First-principles data

Task: estimate the r2SCAN meta-GGA result for a (201) slab of monoclinic Be3GePN5 (space group C2).
Answer: surface energy σ 2.50 J/m^2

Q: What does r2SCAN meta-GGA give for orthorhombic RbB4CN3 (space group Pmma)?
A: The density ρ is 2.37 g/cm^3, the E_hull (compound itself excluded from the hull) is -8 meV per atom and the cohesive energy (E_coh) is 6.28 eV/atom.

Q: What does r2SCAN meta-GGA give for orthorhombic Fe2(TeO3)3 (space group Pnma)?
A: The B0 is 70 GPa.

Task: estimate the DFT-LDA result for Pd5Hg (space group Cm).
Answer: net magnetization 0.00 μB/atom

Task: estimate the r2SCAN meta-GGA result for a (20-1) slab of monoclinic W4B3 (space group C2/m).
Answer: vacuum work function 4.65 eV

Task: estimate the r2SCAN+rVV10 result for monoclinic Sr4AcAsSe4 (space group P2_1/m).
Answer: B0 50 GPa

Task: estimate the r2SCAN+rVV10 result for tetragonal NaHf8Cu4Si8As4Te2Se2Cl (space group P4/nmm).
Answer: formation energy per atom -0.85 eV/atom

Q: What does r2SCAN meta-GGA give for a (11-1) slab of monoclinic Mo3(OH)I5 (space group C2/c)?
A: The ionization potential (IP) is 5.57 eV.

Task: estimate the r2SCAN meta-GGA result for the (2-1-12) surface of Ni6Sc2O9 (space group P-31m).
Answer: surface energy σ 1.08 J/m^2

Q: What does r2SCAN meta-GGA give for monoclinic CaCu2TiO4 (space group P2/c)?
A: The atomic volume is 13.0 Å3/atom.

Task: estimate the r2SCAN meta-GGA result for a (001) slab of tetragonal Zr2W7Cu3 (space group P4/mmm).
Answer: surface energy σ 1.67 J/m^2

Task: estimate the the study of adsorption in HSE06 (starting from r2SCAN+rVV10's structures) result for the (001) surface of Rb3VSe4 (space group Pnma) (slab: large).
Answer: E_ads(H) from HSE06 0.02 eV

Task: estimate the r2SCAN+rVV10 result for KCu4Au4 (space group Cmmm).
Answer: shear elastic modulus 24 GPa and E-modulus 65 GPa

Task: estimate the r2SCAN meta-GGA result for tetragonal RbMnCoAs2 (space group I-4m2).
Answer: weighted surface energy of the Wulff shape 0.51 J/m^2, Wulff shape flatness 1.91, elongation of the Wulff polyhedron 1, Wadell sphericity of the Wulff polyhedron 0.86 and E_form (5 nm NP) -0.369 eV/atom

Q: What does r2SCAN meta-GGA give for a (10-119) slab of rhombohedral Pr9In2As8 (space group R-3m) (remark: on (1 0 −1 19), next to In and Pr)?
A: The energy barrier for dissociating gaseous H2 on the surface (r²SCAN) is 0.46 eV, the r2SCAN transition-state energy for H2 dissociation is 0.46 eV and the r2SCAN energy of H2 fragments coadsorbed on neighboring sites is -0.31 eV.

Task: estimate the the study of adsorption in HSE06+D4 (starting from r2SCAN's structures) result for the (10-10) surface of Cu3As (space group P63cm).
Answer: S adsorption energy (HSE06+D4) -0.93 eV

Task: estimate the r2SCAN+U+rVV10 result for a (103) slab of beta-V2O5.
Answer: surface energy σ 0.54 J/m^2

Q: What does r2SCAN meta-GGA give for tetragonal Ta13Nb2Tl (space group P4/nmm)?
A: The net magnetization is 0.00 μB/atom.

Q: What does r2SCAN+rVV10 give for monoclinic CdP2O4F4 (space group P2/c)?
A: The formation energy per atom is -2.51 eV/atom.

Task: estimate the r2SCAN meta-GGA result for CaCd2ZnO4 (space group R-3m).
Answer: net magnetization 0.00 μB/atom

Q: What does r2SCAN meta-GGA give for monoclinic LiV4O10 (space group C2/m)?
A: The computed band gap is 0.00 eV.

Task: estimate the r2SCAN meta-GGA result for monoclinic Co2SiP (space group P2_1/m).
Answer: net magnetization 0.00 μB/atom

Task: estimate the HSE06 hybrid DFT result for cubic Ac2GaAlO6 (space group Fm-3m).
Answer: computed band gap 5.54 eV

Q: What does HSE06 hybrid DFT give for cubic LiCaSb (space group F-43m)?
A: The computed minimum direct energy gap is 1.97 eV and the computed band gap with SOC is 1.03 eV.